RbCu2TaS4 [Ama2] by r²SCAN → occupation n_4p per Rb atom 6.0, centre of gravity of the occupied Rb 4p states with respect to the top of the valence band -10.96 eV, occupation n_3d per Cu atom 9.7, centre of gravity of the occupied Cu 3d states with respect to the top of the valence band -2.05 eV, occupation n_5d per Ta atom 3.9, occupation n_3p per S atom 4.7
tetragonal LaY₂Bi₂ [P4/mbm, no. 127] by r²SCAN+rVV10 → formation enthalpy -0.92 eV atom⁻¹
orthorhombic Y₆AgS₄ [Cmcm, no. 63] by r²SCAN (remark: metallic, and in good metals electrons carry most of the heat) → B/G ratio 1.90, longitudinal speed of sound 5.33 km/s, shear wave velocity 2.96 km/s, average sound velocity 3.30 km/s, Debye temperature (Θ_D) 345 K, minimum lattice thermal conductivity 0.77 W/mK
tetragonal GdIr₄B₄ [P4₂/n, no. 86] by r²SCAN → absolute value of the spin moment μ_S at the Gd site (SOC included) 6.98 μB
monoclinic strontium tin oxide [P2₁/c, no. 14] by r²SCAN → Bader volume averaged over Sr sites 16.8 Å^3, Bader volume averaged over Sn sites 10.3 Å^3, Bader volume averaged over O sites 14.2 Å^3
BaRh2SnP [I4mm] by r²SCAN → G 40.9 GPa, elastic modulus 103 GPa, Poisson coefficient 0.26, mass per unit volume 7.22 g/cm3, bulk modulus under hydrostatic loading 68.2 GPa, A^U 0.80
orthorhombic ZrVW [Imma, no. 74] by r²SCAN → bare Drude plasma energy 4.03 eV, lowest principal unscreened plasma frequency 3.47 eV, lowest plasmon energy 10.01 eV, solar energy absorption of an opaque layer 37 %, T_vis of a 10 nm film 12 %, hyperbolic bandwidth 0.00 eV
triclinic C₁₆H₁₇BrN₂O₄ [P1̄, no. 2] by r²SCAN+SOC → valence-band spin splitting Δ_v 0.00 meV, α (VB spin splitting) 0.00 eV Å, energy separation of the spin-split conduction bands 0.00 meV, spin-splitting parameter α of the conduction band 0.00 eV Å
TlCu3Te3 [R-3] by r²SCAN+rVV10 → CIELAB lightness L* 53, color coordinate a* 8, b* -13, CIE 1976 a,b chroma 16
monoclinic Gd₂W₂O₉ [P2₁/c, no. 14] by r²SCAN → occupation n_5d per Gd atom 1.1, centre of gravity of the occupied Gd 5d states with respect to the top of the valence band -3.05 eV, occupation n_4f per Gd atom 7.1, centre of gravity of the occupied Gd 4f states with respect to the top of the valence band -2.56 eV, occupation n_5d per W atom 3.0, centre of gravity of the occupied W 5d states with respect to the top of the valence band -4.26 eV
monoclinic Ba₅GaI₅ [C2/m, no. 12] by r²SCAN+rVV10 → cell volume per atom 47.0 Å³ per atom
monoclinic Pd₈PtIn₂ [C2/m, no. 12] by r²SCAN → occupation n_5p per In atom 1.9, mean energy of the filled indium 5p states measured from the Fermi level -3.74 eV
trigonal TiCr₃Ge₂C₂ [P3m1, no. 156] by r²SCAN → occupation n_3d per Ti atom 2.9, mean energy of the filled titanium 3d states measured from the Fermi level -2.84 eV, occupation n_3d per Cr atom 5.0, mean energy of the filled chromium 3d states measured from the Fermi level -2.73 eV, occupation n_4s per Ge atom 1.5, mean energy of the filled germanium 4s states measured from the Fermi level -8.89 eV
monoclinic BaNi₂Sb₂ [P2₁/m, no. 11] by r²SCAN → reflectance at 450 nm 33 %, reflectance at 550 nm 31 %, reflectance at 633 nm 42 %, reflectance at 650 nm 44 %
tetragonal CrRh₅Al₄ [P4/mmm, no. 123] by r²SCAN → mean Bader charge on chromium atoms 0.87 e, mean Bader charge on rhodium atoms -1.85 e, mean Bader charge on aluminum atoms 2.10 e
AlIrBr6 [C2] by HSE06 → computed energy gap 3.21 eV
MgRuGa2 [Cmcm] by r²SCAN → CIELAB lightness L* 77, color coordinate a* 2, b* 9, CIE 1976 a,b chroma 9
monoclinic TlCaVBr₆ [C2/c, no. 15] by r²SCAN+U+rVV10 → m_e* (16° from [101]) 2.1 m_0, m_e* (18° from [101̄]) 4.3 m_0, conduction-band effective mass along b 4.8 m_0
monoclinic KZnInCl₄ [P2₁/m, no. 11] by r²SCAN+rVV10 → V_zz at the K nucleus -1.51 ×10²¹ V/m², η_Q(K) 0.34, size of the K NMR quadrupolar coupling C_Q 2.20 MHz, highest nuclear quadrupole resonance frequency of potassium 1.12 MHz, V_zz at the Zn nucleus -1.13 ×10²¹ V/m², η_Q(Zn) 0.60
trigonal Ba₂Sr₃Mg₄ [P3̄m1, no. 164] by r²SCAN → d_NN(Mg–Mg) 3.17 Å, nearest-neighbour bond length d(Ba–Mg) 3.54 Å, nearest-neighbour bond length d(Sr–Mg) 3.60 Å
tetragonal Ca₂Cu₄GaGe₃ [P4̄m2, no. 115] by r²SCAN → nearest-neighbour bond length d(Cu–Ge) 2.40 Å, nearest-neighbour bond length d(Cu–Ga) 2.47 Å, nearest-neighbour bond length d(Ca–Ge) 3.12 Å
orthorhombic BaIrCuAl₅ [Imm2, no. 44] by r²SCAN → formation enthalpy -0.53 eV atom⁻¹
orthorhombic caesium tetrachlorocobaltate [Pnma, no. 62] by r²SCAN+U+rVV10 → V_zz at the Co nucleus 1.25 ×10²¹ V/m², η_Q(Co) 0.77, size of the Co NMR quadrupolar coupling C_Q 12.7 MHz, highest nuclear quadrupole resonance frequency of cobalt 2.55 MHz
tetragonal RbKGa₃ [I4/mmm, no. 139] by r²SCAN → size of the K NMR quadrupolar coupling C_Q 1.89 MHz, highest nuclear quadrupole resonance frequency of potassium 0.947 MHz
monoclinic Mg₃Pd₂Ag₂ [C2/m, no. 12] by r²SCAN → real part of the dielectric constant at a wavelength of 633 nm -15, imaginary part of the dielectric function at 633 nm 4.9
Ag2Te2O5 [Ima2] by r²SCAN+rVV10 → Bader volume averaged over Ag sites 18.2 Å^3, Bader volume averaged over Te sites 15.5 Å^3, Bader volume averaged over O sites 13.0 Å^3
monoclinic C₂H₇ClN₄S [P2₁/c, no. 14] by r²SCAN+rVV10 shifted to the HSE06 gap → threshold energy for direct absorption of 1 per micrometer 4.05 eV, computed offset of the absorption onset above the band gap 0.09 eV, threshold energy for direct absorption of 10 per micrometer 4.16 eV, absorption coefficient at 589 nm from direct transitions 0.00 per μm, limiting efficiency of a 0.5-micrometre-thick solar cell based on the direct absorption spectrum 0.0 %
rhombohedral RbIF₂ [R3̄m, no. 166] by r²SCAN → occupation n_4p per Rb atom 6.0, centre of gravity of the occupied Rb 4p states with respect to the top of the valence band -9.19 eV, occupation n_5p per I atom 4.4, centre of gravity of the occupied I 5p states with respect to the top of the valence band -1.27 eV, occupation n_2p per F atom 5.7, centre of gravity of the occupied F 2p states with respect to the top of the valence band -3.74 eV
Ta3Sb(PO4)6 [R3] by r²SCAN → cell volume per atom 14.5 Å³ per atom
cubic K₆BaI₈ [Fm3̄m, no. 225] by r²SCAN+rVV10 → computed smallest same-k valence-to-conduction gap with SOC 4.34 eV
orthorhombic SrPdPtIn₅ [Imm2, no. 44] by r²SCAN → interband part of Im ε(ω) at a photon energy of 3 eV 9.7, interband part of Im ε(ω) at a photon energy of 5 eV 4.6
orthorhombic Pd₆Ag₅Al [Cmmm, no. 65] by r²SCAN → formation enthalpy -0.25 eV atom⁻¹